| Crystal | Space group | Case | Method | Result |
|---|---|---|---|---|
| Ag7Te2Se2 | Cm, no. 8 | (110) surface plane | r2SCAN meta-GGA | surface energy σ 0.2 J/m^2 |
| Lu2Ba3O6 | I4/mmm, no. 139 | - | an optimally tuned hybrid with spin-orbit coupling | calculated band-gap energy 4.6 eV |